First-principles data

compound & space group & case & functional & remark & result \\
\hline
HfGe4SiN8 & C2/m & -2.25% uniaxial strain along [001], other dimensions held & DFT-PBE & - & hole mass (harmonic mean over directions) 0.504 m_e \\
HfZr3O8 & C222 & - & LDA+U & doubtful & hole mass (harmonic mean over directions) 1.156 m_e \\
CuBiS2 & Pnma & ε_biax = +3.6% in the (001) plane, all other strains zero & DFT-PBE & - & hole mass (harmonic mean over directions) 3.308 m_e; energy relative to the unstrained cell 15.29 meV/atom \\
CdZnBr4 & - & freestanding sheet & PBEsol+D3(BJ) & - & hole mass (harmonic mean over directions) 0.811 m_e; mean in-plane Young's modulus of the sheet 33.11 N/m \\
Sn3As4 & P-43m & - & revTPSS & - & hole mass (harmonic mean over directions) 0.366 m_e; shear modulus (Hill average) 22.66 GPa; Young's modulus (Hill average) 57.37 GPa; elastic constant C11 60.92 GPa; elastic constant C12 30.80 GPa \\
rutile germanium dioxide & P4_2/mnm & - & DFT-PBE & - & hole mass (harmonic mean over directions) 1.324 m_e \\
CaHfO2S & P4/mmm & - & WC & doubtful & hole mass (harmonic mean over directions) 1.601 m_e \\
ScGaSnO5 & P2/m & - & DFT-PBEsol & - & hole mass (harmonic mean over directions) 5.162 m_e \\
zinc-blende aluminum phosphide & - & (111) plane strained biaxially by -1.6% & WC & - & hole mass (harmonic mean over directions) 0.350 m_e \\
Ba2TiSnO6 & P4/mmm & (100) plane strained biaxially by -1.6% & DFT-PBE & doubtful & hole mass (harmonic mean over directions) 1.186 m_e \\
Zn2SSe & P-4m2 & ε_biax = +1.5% in the (110) plane, all other strains zero & PBE+D3(BJ) & - & hole mass (harmonic mean over directions) 0.315 m_e; energy relative to the unstrained cell 4.207 meV/atom; mean in-plane stress, positive in tension 2.139 GPa \\
cubic strontium zirconate & Pm-3m & (111) plane strained biaxially by +2% & DFT-PBEsol & - & hole mass (harmonic mean over directions) 1.281 m_e; energy relative to the unstrained cell 9.072 meV/atom; mean in-plane stress, positive in tension 5.428 GPa \\
sodium orthostannate & P-1 & -1% axial strain in the [001] direction & DFT-PBE & doubtful & hole mass (harmonic mean over directions) 7.672 m_e \\
Sn2Pt2S7Se & Cm & +1.5% axial strain in the [100] direction & r²SCAN+rVV10 & - & hole mass (harmonic mean over directions) 1.143 m_e \\
Al4PAs3 & Pc & - & DFT (LDA) & - & hole mass (harmonic mean over directions) 0.252 m_e \\
CaZn2O3 & R3 & at 5 GPa & DFT-PBEsol & doubtful & hole mass (harmonic mean over directions) 3.765 m_e \\